Computed values

formula & space group & system & theory & surface energy [J/m2] \\
\hline
(11-20) Zn2CuCa2P3 surface & P63/mmc, no. 194 & top layer Zn2CuCa2P3, then Zn2CuCa2P3 & DFT-r2SCAN & 1.00 \\